DFT results

[GGA-PBE] LaBi2TiO6 (R3): density of states within about 0.2 eV of the Fermi level = 0.220 states/eV per atom
[GGA-PBE] ReMoSe3S, sheet: density of states within about 0.2 eV of the Fermi level = 0.450 states/eV per atom
[GGA-PBE] trigonal Rb4CoAuC4 (P-3m1): density of states within about 0.2 eV of the Fermi level = 0.465 states/eV per atom, spin polarisation near the Fermi level = -66.90 %, largest spin moment on one atom = 0.462 μB
[GGA-PBEsol] trigonal TiMoN2 (P-3m1), keeping the ZrMoN2 lattice: density of states within about 0.2 eV of the Fermi level = 0.334 states/eV per atom, mean Fermi velocity = 3.059 10⁵ m/s
[PW91] hexagonal MoReSe4 (P-6m2): density of states within about 0.2 eV of the Fermi level = 0.625 states/eV per atom, largest spin moment on one atom = 0.000 μB
[optB86b-vdW] orthorhombic CoNbSi2 (Pmmm), keeping the CoVSi2 lattice: density of states within about 0.2 eV of the Fermi level = 0.513 states/eV per atom, mean Fermi velocity = 2.925 10⁵ m/s, largest spin moment on one atom = 0.000 μB
[PBEsol+D3(BJ)] tetragonal Ge2SiC (P-4m2), +2% isotropic strain within the (100) plane: density of states within about 0.2 eV of the Fermi level = 0.077 states/eV per atom
[LDA] hexagonal PbGe (P6_3mc), +0.75% isotropic strain within the (11-20) plane: density of states within about 0.2 eV of the Fermi level = 0.110 states/eV per atom, energy relative to the unstrained cell = 1.042 meV/atom, mean in-plane stress, positive in tension = 0.734 GPa
[LAK] B2 CoGa (Pm-3m), -4.5% isotropic strain within the (001) plane: density of states within about 0.2 eV of the Fermi level = 0.524 states/eV per atom, mean Fermi velocity = 3.586 10⁵ m/s, energy relative to the unstrained cell = 27.60 meV/atom, mean in-plane stress, positive in tension = -7.812 GPa
[r²SCAN] Ag2PdPbO4 (I-4m2): density of states within about 0.2 eV of the Fermi level = 0.408 states/eV per atom
[GGA-PBEsol] TaSnS3Se (P3m1): density of states within about 0.2 eV of the Fermi level = 0.438 states/eV per atom
[optB88-vdW] HfTa3Si4 (Pmm2): density of states within about 0.2 eV of the Fermi level = 0.445 states/eV per atom
[GGA-PBE] body-centered cubic niobium, at a pressure of 16 GPa: density of states within about 0.2 eV of the Fermi level = 1.421 states/eV per atom, mean Fermi velocity = 5.927 10⁵ m/s
[PBE+D3(BJ)] trigonal NbSnS3Se (P3m1): density of states within about 0.2 eV of the Fermi level = 0.374 states/eV per atom
[SCAN] trigonal SbNbS4 (P3m1): density of states within about 0.2 eV of the Fermi level = 0.593 states/eV per atom
[GGA-PBEsol] rhombohedral Co3Au3Sn2 (R-3m): density of states within about 0.2 eV of the Fermi level = 0.900 states/eV per atom, spin polarisation near the Fermi level = -55.33 %, largest spin moment on one atom = 1.676 μB
[PBE+D3(BJ)] hexagonal Au2In (P6_3/mmc), at a pressure of 15 GPa: density of states within about 0.2 eV of the Fermi level = 0.213 states/eV per atom
[GGA-PBEsol] tetragonal WCo3PtNi3 (P-4m2): density of states within about 0.2 eV of the Fermi level = 1.071 states/eV per atom, spin polarisation near the Fermi level = -43.48 %, largest spin moment on one atom = 0.943 μB
[PBE+D3(BJ)] trigonal Hf2S2SeTe (P3m1), keeping the Mo2S2SeTe lattice: density of states within about 0.2 eV of the Fermi level = 0.583 states/eV per atom
[GGA-PBE] tetragonal Hf2Ag (I4/mmm): density of states within about 0.2 eV of the Fermi level = 0.409 states/eV per atom, mean Fermi velocity = 4.691 10⁵ m/s
[LDA] trigonal VSn2S6 (P-3m1), -2% isotropic strain within the (0001) plane (remark: doubtful): density of states within about 0.2 eV of the Fermi level = 0.215 states/eV per atom, spin polarisation near the Fermi level = 87.83 %
[GGA-PBE] trigonal Hf3Nb3C4 (P3m1), at a pressure of 5 GPa: density of states within about 0.2 eV of the Fermi level = 0.484 states/eV per atom
[r²SCAN] cubic MgEu (Pm-3m), uniaxially strained by -3% along [001] (remark: doubtful): density of states within about 0.2 eV of the Fermi level = 1.514 states/eV per atom, spin polarisation near the Fermi level = 51.73 %
[PBE+SOC] cubic Ni2ZnGe (Fm-3m): density of states within about 0.2 eV of the Fermi level = 0.472 states/eV per atom, mean Fermi velocity = 6.402 10⁵ m/s